DFT results

At the HSE06 level, interstitial H (charge 0; as H on metal; nearest metals Zn at 1.8 Å, Zn at 1.9 Å, Ga at 2.5 Å, Zn at 2.8 Å and Ga at 3.2 Å) in amorphous phase of InGaZnO4 (3 K/ps quench) (remark: not checked against measurements; a learned potential made the glass; the structure isn't a minimum in HSE06) shows an energy above the mean of the adjacent charge states, positive if this form is never stable, only the hydride counted at -1 of 1.97 eV. At the HSE06 level, an O vacancy (charge +1; the missing O was bonded to 2 In and 1 Ga; nearest metals Ga at 1.8 Å, In at 2.1 Å, In at 2.3 Å, In at 3.2 Å and Ga at 3.3 Å) in a-In-Ga-O (cation ratio In:Ga = 2:1) (remark: not checked against measurements; a learned potential made the glass; the structure isn't a minimum in HSE06; it may ionize in a larger cell) shows an energy relative to the average of the two neighboring charge states (positive if this form is never stable) of 0.89 eV.